DFT results

## SiF3CH3 adsorbed on Si-terminated TaSi2(10-12)
detailed balance with unit sticking on optB88-vdW//rev-vdW-DF2 results
remark: the same calculation in rev-vdW-DF2 missed its lab check on binding energies
log10 of the thermal desorption rate constant k_des in s⁻¹ at 200 °C: 11.6
log10 of the thermal desorption rate constant k_des in s⁻¹ at 300 °C: 12.2
log10 of the thermal desorption rate constant k_des in s⁻¹ at 400 °C: 12.5

## tetragonal titanium monoaluminide (P4/mmm, #123), coherent (111) twin boundary
RPBE on r2SCAN geometries results
remark: not checked against measurements
fault energy per unit area: 75.3 mJ/m²

## a-SiO2 (4.1 OH/nm²), reaction O-H* + HfCl4 → O-HfCl3* + HCl at a full inhibitor layer of butanoic acid (bound by nPrCOOH + OH* → C4H7O2* + H2O; 3.4 per nm²), at a gas pressure of 10 Pa, in a 1.45 nm² simulation cell
transition-state theory on HSE06-D3(BJ)//r2SCAN+rVV10 results
remark: not checked against measurements; from a constrained structure, not a true saddle; one patch of a glass that a learned potential made; the slab has a lower form; with estimated vibrations
base-10 logarithm of the per-site net rate in s⁻¹ at 150 °C, assuming no competing reactions: -12.2
base-10 logarithm of the per-site net rate in s⁻¹ at 250 °C, assuming no competing reactions: -7.4
base-10 logarithm of the per-site net rate in s⁻¹ at 350 °C, assuming no competing reactions: -4.7

## ionizing collision of an electron with a free GeH3Cl molecule producing GeH2Cl + H⁺ + 2e
r2SCAN-D4//ωB97X-D3(BJ) results
remark: not checked against measurements
thermodynamic threshold energy at 0 K: 16.99 eV